Computed values

## PbPtCl6 in R-3m
r²SCAN+rVV10 results
effective mass of conduction electrons within the a–b plane: 0.50 m_e
c-axis electron effective mass: 0.40 m_e

## La2MgPtO6 (lanthanum magnesium platinum oxide) in R-3
DFT (r2SCAN) results
effective mass of conduction electrons within the a–b plane: 2.0 m_e
c-axis electron effective mass: 1.6 m_e

## Ba5Ga4Te4S7 in Imm2
r²SCAN+rVV10 results
effective mass of electrons along the crystallographic a axis: 0.12 m_e
c-axis electron effective mass: 0.63 m_e
electron m* (∥ b): 1.2 m_e

## AgAuBr2 in C2/m
r²SCAN+rVV10 results
electron effective mass along a direction 18° from [10−1]: 0.33 m_e
electron m* (∥ b): 0.36 m_e
electron effective mass along a direction 32° from [101]: 2.3 m_e

## Ca3C3Se in P-6m2
DFT (r2SCAN) results
effective mass of conduction electrons within the a–b plane: 2.9 m_e
c-axis electron effective mass: 0.60 m_e

## K3YNp2Te6 (potassium yttrium neptunium telluride) in C2/m
r²SCAN+rVV10 results
electron m* (∥ b): 0.47 m_e
electron effective mass at 2° from the a axis: 0.55 m_e
electron effective mass along a direction 2° from the reciprocal axis c*: 0.78 m_e

## Tl3Mg2US6 (thallium magnesium uranium sulfide) in C2/m
DFT (r2SCAN) results
effective mass of electrons along the crystallographic a axis: 2.7 m_e
electron m* (∥ b): 3.4 m_e
electron effective mass perpendicular to the ab plane: 27 m_e

## C10H11NO2 in P-1
r²SCAN+rVV10 results
electron effective mass at 6° from the normal to the bc plane: 2.0 m_e
electron m* (∥ b): 13 m_e

## Cs2WBr4F2 in I4/mmm
r²SCAN+U+rVV10 results
effective mass of conduction electrons within the a–b plane: 14 m_e
c-axis electron effective mass: 9.3 m_e

## Na3NpO4 (sodium neptunium oxide) in Fmmm
DFT (r2SCAN) results
c-axis electron effective mass: 5.0 m_e
effective mass of electrons along the crystallographic a axis: 19 m_e

## ZnCl2·3H2O in P-1
r²SCAN+rVV10 results
electron effective mass along a direction 6° from the reciprocal axis c*: 0.42 m_e
electron effective mass along a direction 6° from [110]: 0.45 m_e
electron effective mass along a direction 9° from [1−10]: 0.46 m_e

## CsLaHgTe3 in Cmcm
r²SCAN+rVV10 results
effective mass of electrons along the crystallographic a axis: 0.21 m_e
c-axis electron effective mass: 0.30 m_e
electron m* (∥ b): 0.52 m_e

## Ba2Y2O5 (barium yttrium oxide) in C2/m
DFT (r2SCAN) results
electron effective mass at 6° from the a axis: 0.58 m_e
electron m* (∥ b): 0.76 m_e
electron effective mass along a direction 6° from the reciprocal axis c*: 0.97 m_e

## Na2Sc2ZrSe6 (sodium scandium zirconium selenide) in C2/m
r²SCAN+rVV10 results
electron effective mass at 3° from the a axis: 0.49 m_e
electron m* (∥ b): 0.62 m_e
electron effective mass along a direction 3° from the reciprocal axis c*: 1.3 m_e

## LiLaCe2N4 (lithium lanthanum cerium nitride) in Cmcm
DFT (r2SCAN) results
effective mass of electrons along the crystallographic a axis: 1.2 m_e
electron m* (∥ b): 1.6 m_e
c-axis electron effective mass: 2.1 m_e

## FrZnF4 (francium zinc fluoride) in I4/mcm
DFT (r2SCAN) results
effective mass of conduction electrons within the a–b plane: 1.5 m_e

## SrLaGaO4 (strontium lanthanum gallate) in I4mm
DFT (r2SCAN) results
effective mass of conduction electrons within the a–b plane: 0.62 m_e
c-axis electron effective mass: 1.0 m_e

## KRhO2 (potassium rhodium oxide) in P63/mmc
DFT (r2SCAN) results
effective mass of conduction electrons within the a–b plane: 1.4 m_e
c-axis electron effective mass: 2.1 m_e

## C24H12I4N2 in P-1
r²SCAN+rVV10 results
effective mass of electrons along the crystallographic a axis: 2.3 m_e
electron effective mass along a direction 17° from the reciprocal axis c*: 15 m_e

## C30H32N6O2 in P-1
r²SCAN+rVV10 results
m_e* at 2° from b: 1.7 m_e
electron effective mass at 7° from the normal to the bc plane: 23 m_e

## ZnIn2Te2S2 in C2
r²SCAN+rVV10 results
electron effective mass at 6° from the a axis: 0.17 m_e
electron m* (∥ b): 0.21 m_e
electron effective mass along a direction 6° from the reciprocal axis c*: 0.23 m_e

## Rb3Au2TlSb2 (rubidium gold thallium antimonide) in Pm
r²SCAN+rVV10 results
electron effective mass at 7° from the a axis: 0.41 m_e
electron m* (∥ b): 0.48 m_e
electron effective mass along a direction 7° from the reciprocal axis c*: 2.4 m_e

## TaV(PO4)3 in R3c
r²SCAN+U results
effective mass of conduction electrons within the a–b plane: 4.7 m_e
c-axis electron effective mass: 4.1 m_e

## LiCdInO3 (lithium cadmium indium oxide) in P21/m
DFT (r2SCAN) results
conduction-band effective mass along the bc-plane normal: 0.29 m_e
electron m* (∥ b): 0.30 m_e
c-axis electron effective mass: 0.30 m_e

## Ba2PaPuO6 (barium protactinium plutonium oxide) in P21/c
DFT (r2SCAN) results
electron effective mass at 7° from the a axis: 35 m_e

## Cs2RbCdH5 (cesium rubidium cadmium hydride) in I4/mcm
DFT (r2SCAN) results
effective mass of conduction electrons within the a–b plane: 0.54 m_e
c-axis electron effective mass: 0.46 m_e

## BaZnSn2S6 (barium zinc tin sulfide) in C2/c
r²SCAN+rVV10 results
electron effective mass at 6° from the a axis: 0.30 m_e
electron effective mass along a direction 6° from the reciprocal axis c*: 0.43 m_e
electron m* (∥ b): 0.63 m_e

## NpZrS4 (neptunium zirconium sulfide) in C2/m
r²SCAN+rVV10 results
electron m* (∥ b): 1.7 m_e
electron effective mass at 8° from the c axis: 2.3 m_e
electron effective mass at 8° from the normal to the bc plane: 6.0 m_e

## Ag2ZnBr2Cl2 in Pmn21
r²SCAN+rVV10 results
c-axis electron effective mass: 0.32 m_e
electron m* (∥ b): 0.33 m_e
effective mass of electrons along the crystallographic a axis: 0.38 m_e

## TbDyAg2O4 (terbium dysprosium silver oxide) in P-3m1
DFT (r2SCAN) results
effective mass of conduction electrons within the a–b plane: 0.87 m_e
c-axis electron effective mass: 0.37 m_e

## Ca5TaN5 in Pbcm
DFT (r2SCAN) results
electron m* (∥ b): 0.39 m_e
c-axis electron effective mass: 0.41 m_e
effective mass of electrons along the crystallographic a axis: 0.54 m_e

## KAmAsS4 in P21/m
r²SCAN+rVV10 results
electron m* (∥ b): 0.79 m_e
electron effective mass at 7° from the a axis: 1.6 m_e
electron effective mass along a direction 7° from the reciprocal axis c*: 7.6 m_e